Computed values

According to r2SCAN, VMn2NiP2 [Pmc2_1] has a bulk modulus of 118 GPa. According to TASK, Sr3SnCl8 [Pm] has a computed excess of the least direct gap over the band gap in TASK of 0.12 eV. According to r2SCAN, SiPN3 [Pmn21] has a net magnetic moment of 0.00 μB/atom. At the r2SCAN level, Fe4AlSn [F-43m] shows a formation energy of 0.06 eV/atom. At the r2SCAN level, Co6Sn2B [Fm-3m] shows a largest atomic moment of 1.03 μB, a magnetisation of 0.00 T, a size of the spin polarisation at Fermi level of 0.00 % and a lead of parallel spins over the best other order of -12 meV per magnetic atom. According to r2SCAN, the (10-11) Pm2RhSi3 surface [P6/mmm] has a work function of 3.21 eV. At the r2SCAN level, the (001) Y3Ni2Si2 surface [Pbcm] shows a surface energy of 1.35 J/m2. At the the RPA on the bulk modulus (on PBEsol's orbitals) level, Na2Zn2O3 [P4_32_12] shows a bulk modulus by the RPA of 87.5 GPa.